First-principles data

Crystal  System  Functional  Remark  log10 uptake-rate ratio, hydroxylated SiGe vs. HfO<sub>2</sub>, at 250 °C  log10 uptake-rate ratio, hydroxylated SiGe vs. HfO<sub>2</sub>, at 400 °C  log10 uptake-rate ratio, hydroxylated SiGe vs. HfO<sub>2</sub>, at 550 °C
Si0.5Ge0.5(100), with OH on each dimer's Si and H on its Ge, on alternate sides of the row versus amorphous HfO2 with 6.7 OH per nm²  initial uptake of MoO2Cl2 with no inhibitor, precursor at 10 Pa  transition-state theory on rev-vdW-DF2//r2SCAN+rVV10 (no better than guessing on published processes)  this method missed its lab check on sticking probabilities; first steps on ideal surfaces, not a film's selectivity; one patch of a glass that a learned potential made; this approach missed its lab check on selectivity; uptake on hydroxylated SiGe may be too low  -2.9  -3.3  -3.2